Crystal; Space group; System; Theory; Result; expt.
tetragonal La2W3Mo2N9; P4/mmm, No. 123; -; DFT-r2SCAN; "density 9.67 g/cm³; cohesive energy 6.31 eV/atom; states at Fermi level 0.23 per eV per atom"; -
K2AgPdBr6; P21/c; -; r2SCAN+rVV10; "density 4.55 g/cm³; energy above competing phases 1 meV/atom; cohesive energy 2.88 eV/atom; states at Fermi level 0.19 per eV per atom"; -
Ag5Re3O12; P321; -; DFT-r2SCAN; "density 6.15 g/cm³; energy above competing phases 128 meV/atom; cohesive energy 4.70 eV/atom"; -
Ba2Pd4GaSn; P21/m; -; r2SCAN+rVV10; "density 8.24 g/cm³; energy above competing phases 64 meV/atom; cohesive energy 4.29 eV/atom; states at Fermi level 0.46 per eV per atom"; -
RbMnCrSe2; Cccm; -; DFT-r2SCAN; "density 4.66 g/cm³; energy above competing phases 32 meV/atom; cohesive energy 3.49 eV/atom"; -
Heusler Ni2TaAl; -; -; DFT-PBE; "density 10.07 g/cm³; energy above competing phases 11 meV/atom; cohesive energy 5.73 eV/atom; states at Fermi level 0.56 per eV per atom"; -
LaTiSbO6; C2; -; DFT-r2SCAN; "density 5.58 g/cm³; cohesive energy 5.98 eV/atom"; -
tetragonal KAlTiO4; I-4, No. 82; -; DFT-r2SCAN; "density 2.43 g/cm³; energy above competing phases 44 meV/atom; cohesive energy 5.94 eV/atom"; -
orthorhombic YOsAl; Pnma, No. 62; non-spin-polarized; DFT-r2SCAN; "density 8.83 g/cm³; cohesive energy 5.75 eV/atom; states at Fermi level 0.63 per eV per atom"; -
tetragonal Na2Ca8Pb3Bi2; I4/mmm, No. 139; -; DFT-PBE; "density 4.17 g/cm³; energy above competing phases 64 meV/atom; cohesive energy 2.63 eV/atom"; -
monoclinic FeAl2Cl8; C2/m, No. 12; -; r2SCAN+rVV10; "density 2.37 g/cm³; cohesive energy 3.72 eV/atom"; -
cubic Ta3Sn; Pm-3n, No. 223; -; DFT-r2SCAN; "density 14.82 g/cm³; energy above competing phases -80 meV/atom; cohesive energy 6.87 eV/atom; states at Fermi level 1.21 per eV per atom"; -
monoclinic Cs4SnTe2Se; Cm, No. 8; -; r2SCAN+rVV10; "density 4.17 g/cm³; energy above competing phases 51 meV/atom; cohesive energy 2.88 eV/atom"; -
tetragonal Cu2OCl2; I41/amd, No. 141; -; DFT-PBE; "density 3.71 g/cm³; energy above competing phases 16 meV/atom; cohesive energy 3.15 eV/atom; states at Fermi level 0.11 per eV per atom"; Cu2OCl2 (Fddd): density = 4080 kg/m³, or 4.08 g/cm³
orthorhombic ThRhGe; Cmcm, No. 63; -; DFT-r2SCAN; "density 10.57 g/cm³; states at Fermi level 0.779 per eV per atom"; -
monoclinic Cs4PtO4; C2/m, No. 12; -; r2SCAN+rVV10; "density 6.16 g/cm³; energy above competing phases -54 meV/atom; cohesive energy 3.58 eV/atom"; -
tetragonal Ca3N2; I4/mmm, No. 139; -; DFT-r2SCAN; "density 2.61 g/cm³; energy above competing phases 297 meV/atom; cohesive energy 3.82 eV/atom; states at Fermi level 0.41 per eV per atom"; Ca3N2 (cubic, Ia-3): density = 2.67 g/cm³ (298 K)
triclinic Pd3BrCl5; P-1, No. 2; -; r2SCAN+rVV10; "density 4.66 g/cm³; energy above competing phases 17 meV/atom; cohesive energy 3.02 eV/atom"; -
monoclinic HoScO2Cl2; P21/m, No. 11; -; r2SCAN+rVV10; density 4.52 g/cm³; -
triclinic NiVO(OH)4·H2O; P1, No. 1; -; r2SCAN+U+rVV10; density 3.47 g/cm³; -
δ-Mg(BH4)2; -; -; DFT-r2SCAN; "density 0.95 g/cm³; energy above competing phases 31 meV/atom; cohesive energy 3.20 eV/atom"; density = 0.987 g/cm³ (δ)
monoclinic Sr2Mg(BO3)2; C2/m, No. 12; -; DFT-r2SCAN; "density 4.23 g/cm³; energy above competing phases -27 meV/atom; cohesive energy 6.21 eV/atom"; -
orthorhombic WNi2B2; Cmmm, No. 65; -; DFT-r2SCAN; "density 11.35 g/cm³; energy above competing phases 278 meV/atom; cohesive energy 6.02 eV/atom; states at Fermi level 0.31 per eV per atom"; -
TiMnCo4Si2; R-3m; -; DFT-r2SCAN; "density 7.26 g/cm³; energy above competing phases 4 meV/atom; cohesive energy 5.10 eV/atom; states at Fermi level 0.21 per eV per atom"; -